According to DFT-r2SCAN, MnCoGe (space group Pnma) has a shear modulus of 64 GPa and a Young's modulus of 169 GPa.
At the DFT-r2SCAN level, Ni₃RhSi₄ (space group Pm, #6) shows a volume of 12.4 Å³/atom.
At the r2SCAN+U level, CuFe₂Nb₃O₁₂ (space group P-1, #2) shows a volume of 13.3 Å³/atom.
According to DFT-r2SCAN, ordered CaGe₀.₅Si₀.₅N₂ (space group Pc, #7) has a net magnetic moment of 0.00 μB/atom.
According to r2SCAN+rVV10, Sr5MoN5 (space group C2/m) has a density of 4.10 g/cm³, an energy above competing phases of 26 meV/atom and a cohesive energy of 4.63 eV/atom.
According to r2SCAN+rVV10, CaTi₂SnO₆ (space group Amm2, #38) has a calculated band gap of 1.87 eV.
At the DFT-r2SCAN level, Mo₃Ru (space group Pm-3n, #223) shows a density of 10.60 g/cm³, an energy above competing phases of 72 meV/atom, a cohesive energy of 5.74 eV/atom and a states at Fermi level of 1.00 per eV per atom.
According to DFT-r2SCAN, Pd4GaSn (space group Pnma) has a volume of 16.0 Å³/atom.
At the DFT-r2SCAN level, IrAuIn₄ (space group P4/mmm, #123) shows a calculated band gap of 0.00 eV.
According to r2SCAN+rVV10, Hf₂CuSi₄(101) surface (space group Cmcm, #63) has a work function of 4.33 eV.
At the HSEsol level, chalcopyrite MgGeAs₂ shows a calculated band gap of 1.58 eV.
According to DFT-HSE06, Ca₂ZnAsN (space group Fmmm, #69) (temperature: 300, grain: 50) has a share of the heat-carrying phonons' scattering that is by four-phonon collisions at 300 K by the Boltzmann equation in HSE06 of 19.8 %, a free path beyond which half of the heat is carried at 300 K by the Boltzmann equation in HSE06 of 3.9 nm and a share of the lattice thermal conductivity in HSE06 at 300 K that is left in grains of 50 nm of 81.4 %.
According to DFT-r2SCAN, MgCrO₄(010) surface (space group Cmcm, #63) (without spin polarization) has a surface energy of 0.70 J/m2.
According to r2SCAN+rVV10, SrLaTe₂ (space group P-3m1, #164) has a volume of 35.2 Å³/atom.
According to Boltzmann equation in r2SCAN+rVV10, TlCrSnS₄ (space group Pm, #6) has a share of the lattice thermal conductivity that is tunnelling between modes at 300 K by the Boltzmann equation in r2SCAN of 3.95 % and a mean width of the phonons, as a share of their frequency, at 300 K by the Boltzmann equation in r2SCAN of 1.95 %.
At the r2SCAN+DMFT at 600 K with U = 5.8 eV and a fixed double counting level, Sr4V3O10 (space group I4/mmm) (u: 5.8, double counting: fixed, bands: r2scan, kelvin: 600) (remark: with mostly assumed scattering) shows a paramagnet's electronic thermal conductivity at 600 K by DMFT of 10.1 W/(m K).
According to DFT-HSE06, CsSm₂CuS₄ (space group Cmcm, #63) has a highest vibration at Γ, without the longitudinal shift, in HSE06 of 317 cm⁻¹, a scattering efficiency of the strongest Raman line above 50 cm⁻¹ in HSE06 of 218.1 10⁻⁹ per cm and steradian, a scattering efficiency of all the Raman lines above 50 cm⁻¹, longitudinal ones aside, in HSE06 of 960.1 10⁻⁹ per cm and steradian and a share of the strongest Raman line in the spectrum's area, in HSE06 of 23 %.
At the r2SCAN+rVV10 level, Sn₄SiS₆ (space group Cc, #9) shows a volume of 25.9 Å³/atom.
According to r2SCAN+rVV10, ordered In₀.₅Al₀.₅S(10-13) surface (space group P3m1, #156) (remark: may be polar) has a surface energy of 0.31 J/m2.
According to r2SCAN+U, with HSE06's ε∞, orthorhombic CrVO₄ has a highest vibration at Γ, with the longitudinal shift of 1017 cm⁻¹ and a largest principal refractive index of 2.17.
According to r2SCAN+rVV10, Y3ScO6 (space group R3) has a shear modulus of 70 GPa and a Young's modulus of 183 GPa.
At the r2SCAN+U level, LaMnInO₅ (space group Pbam, #55) (remark: without scattering by spins) shows a lattice thermal conductivity along a at 300 K by the Boltzmann equation in r2SCAN+U of 6.87 W/(m K), a lattice thermal conductivity along b at 300 K by the Boltzmann equation in r2SCAN+U of 7.74 W/(m K), a lattice thermal conductivity along c at 300 K by the Boltzmann equation in r2SCAN+U of 10.47 W/(m K), a lattice thermal conductivity in its best direction at 300 K by the Boltzmann equation in r2SCAN+U of 10.47 W/(m K) and a mean lattice thermal conductivity with one isotope of each element at 300 K by the Boltzmann equation in r2SCAN+U of 8.39 W/(m K).
At the DFT-r2SCAN level, ThGe₂ (space group Cmmm, #65) shows a formation energy of -0.68 eV/atom.
At the DFT-HSE06 level, Cu2CdSnTe2S2 (space group Fmm2) shows a lattice thermal conductivity along a at 300 K by the Boltzmann equation in HSE06 of 3.71 W/(m K), a lattice thermal conductivity along b at 300 K by the Boltzmann equation in HSE06 of 3.37 W/(m K), a lattice thermal conductivity along c at 300 K by the Boltzmann equation in HSE06 of 2.80 W/(m K), a free path beyond which half of the heat is carried at 300 K by the Boltzmann equation in HSE06 of 118.2 nm, a mean lattice thermal conductivity with one isotope of each element at 300 K by the Boltzmann equation in HSE06 of 3.32 W/(m K) and a share of the heat-carrying phonons' scattering that is by four-phonon collisions at 300 K by the Boltzmann equation in HSE06 of 15.6 %.
According to DFT-r2SCAN, D019 Co₃Pt(10-11) surface (space group P6₃/mmc, #194) has a work function of 4.48 eV.
At the DFT-r2SCAN level, MgGaF5 (space group C2221) (temperature: 100) shows a lattice thermal conductivity along c at 100 K by the Boltzmann equation in r2SCAN of 40.59 W/(m K).
At the DFT-r2SCAN level, Fe₇Ni (space group Im-3m, #229) shows a density of 8.04 g/cm³, an energy above competing phases of 2 meV/atom, a cohesive energy of 4.71 eV/atom and a states at Fermi level of 0.30 per eV per atom.
According to DFT-r2SCAN, MgAg₃Sn (space group P2₁/m, #11) has a net magnetic moment of 0.00 μB/atom.
At the DFT-r2SCAN level, PdPtGe₂ (space group P2₁/m, #11) shows a bulk modulus of 145 GPa.
According to r2SCAN+rVV10, from the Fermi surface, ordered Ta₀.₇₅Nb₀.₂₅ (space group Fm-3m, #225) has a mean plasma frequency of 8.82 eV.
At the r2SCAN+U level, inverse spinel NiGa₂O₄ (space group Imma, #74) shows a bulk modulus of 212 GPa.
According to isotropic Eliashberg theory in r2SCAN, LaAl (space group Cmcm) has a superconducting temperature by isotropic Eliashberg theory in r2SCAN, with any correction for spin-orbit coupling of 0.0 K.